formula & symmetry & theory & result \\
\hline
Hg7S2Te5 & R3m & r²SCAN & ρ$_{calc}$ 7.638 g/cm^3; mean nearest-neighbor separation 2.724 angstrom; length of lattice vector a 4.523 angstrom; c 77.53 angstrom; average distance from the Hg site to its 4 nearest neighbors 2.773 angstrom \\
Pb$_{2}$PtSeS$_{2}$ & C2/c & r²SCAN & formation enthalpy -0.40 eV/atom \\